First-principles data

| Formula | Symmetry | System | Functional | Result |
|---|---|---|---|---|
| monoclinic gallium(III) oxide | - | aluminum–beryllium defect pair (Al_Ga–Be_Ga), charge -1, on the Ga site with 6 O at 1.94 to 2.07 Å and the Ga site with 4 O at 1.84 to 1.87 Å, atom: Be with 4 O at 1.64 to 1.84 Å, part of the defect | r2SCAN | ground-state partial charge on beryllium from Bader analysis 1.74 e |
| niobium monocarbide | #225 | vacancy-mediated beryllium diffusion, on C's site, paired with a vacancy of C | r2SCAN | Q_Bader(Be), lowest-energy state 0.14 e; m_Be, lowest-energy state 0 μB; relaxation volume in the lowest-energy state 2.4 Å^3; minimum Be-Nb distance in the ground state 2.24 Å |
| tantalum hemicarbide | #164 | beryllium at the tantalum position | r2SCAN | net Bader charge of beryllium 1.27 e; local magnetic moment on Be 0 μB; relaxation volume -4.3 Å^3; nearest Be–C separation 2.12 Å |
| titanium nitride | #225 | migration of the beryllium interstitial | r2SCAN | QB(Be, TS) from Bader charge analysis 1.58 e; local magnetic moment on Be in the transition state 0 μB; relaxation volume ΔV_rel at the transition state 10.9 Å^3; nearest beryllium-nitrogen distance at the transition state 1.52 Å |
| tantalum carbide | #225 | vacancy-mediated beryllium diffusion, on Ta's site, paired with a vacancy of Ta | r2SCAN | QB(Be, TS) from Bader charge analysis 1.67 e; local magnetic moment on Be in the transition state 0 μB; relaxation volume ΔV_rel at the transition state 1.6 Å^3; nearest beryllium-carbon distance at the transition state 1.80 Å |